Computed values

r2SCAN run on monoclinic Ca2LaRuO6 [Pc] finished: density = 5.22 g/cm³, energy above competing phases = -18 meV/atom, cohesive energy = 5.86 eV/atom
r2SCAN+rVV10 run on monoclinic ordered KTe0.5Se1.5 [P2_1/c] finished: density = 3.55 g/cm³, energy above competing phases = 8 meV/atom, cohesive energy = 2.90 eV/atom